Simulation summary

(001)-oriented tetragonal Er5Au2Bi surface (I4/mcm, No. 140), outermost layer half a plane of Bi, subsurface 2 Er
functional: DFT (r2SCAN)
mean in-plane tensile surface stress: 0.3 N/m

(114)-oriented D023-ZrGa3 surface (I4/mmm, No. 139), outermost layer ZrGa3, subsurface ZrGa3
functional: DFT (r2SCAN)
mean in-plane tensile surface stress: 2.4 N/m

(103)-oriented stannite copper manganese tin selenide surface, outermost layer half a plane of Mn, subsurface Se
functional: DFT (r2SCAN)
mean in-plane tensile surface stress: 1.2 N/m

(11-20)-oriented rhombohedral Ag6SbF12 surface (R-3, No. 148), outermost layer AgF, subsurface AgF and 2 F
functional: DFT (r2SCAN)
mean in-plane tensile surface stress: 0.1 N/m

(110)-oriented orthorhombic LaZn2Al surface (Cmcm, No. 63), outermost layer La, subsurface Al
functional: DFT (r2SCAN)
mean in-plane tensile surface stress: 1.8 N/m

(010)-oriented monoclinic Pd5Se surface (C2/m, No. 12), outermost layer Pd5Se, subsurface Pd5Se
functional: DFT (r2SCAN)
mean in-plane tensile surface stress: 2.1 N/m

(0001)-oriented rhombohedral RbYS2 surface (R-3m, No. 166), outermost layer half a plane of Rb, subsurface S
functional: r²SCAN+rVV10
mean in-plane tensile surface stress: 0.0 N/m

CdZnSeS (R3m), (11-20) surface, ending in CdZnSeS over CdZnSeS
functional: DFT (r2SCAN)
mean in-plane tensile surface stress: 0.6 N/m